Computed values

Crystal, Symmetry, Functional, Lowest zero-momentum exciton energy EX (G0W0/BSE) [eV], Theoretical exciton binding energy included in the optical gap [eV]
K₃Ta(O₂)₄, I-42m, G0W0 with the Bethe-Salpeter equation (from r2SCAN), 4.46, 2.65
rock-salt SrS, Fm-3m, G0W0 with the Bethe-Salpeter equation (from r2SCAN), 4.60, 0.34